DFT results

GaSi<sub>2</sub>As in I-42d, No. 122 was studied in HSE06 hybrid DFT, where its magnetization M equals 0.00 μ_B/atom.
Within r2SCAN meta-GGA, Sc<sub>2</sub>OsB<sub>2</sub> in P4/mbm, No. 127 is found to have a magnetization M of 0.00 μ_B/atom.
Ga<sub>2</sub>CrMoO<sub>6</sub> in R3, No. 146 was studied in r2SCAN meta-GGA, where its magnetization M equals 0.00 μ_B/atom.
Within r2SCAN+rVV10, zircon-type NdVO<sub>4</sub> (remark: 4f moments left out) is found to have a magnetization M of 0.00 μ_B/atom.
La<sub>4</sub>In<sub>2</sub>O<sub>9</sub> in C2/m, No. 12 was studied in r2SCAN meta-GGA, where its magnetization M equals 0.00 μ_B/atom.
VMn<sub>2</sub>B<sub>3</sub> in C2/c, No. 15 was studied in r2SCAN meta-GGA, where its magnetization M equals 0.72 μ_B/atom.
Ni<sub>3</sub>FeO<sub>4</sub> in Cmmm, No. 65 was studied in r2SCAN+U, where its magnetization M equals 0.00 μ_B/atom.
Within r2SCAN+rVV10, RbNaPb<sub>2</sub>Se<sub>3</sub> in P-1, No. 2 is found to have a magnetization M of 0.00 μ_B/atom.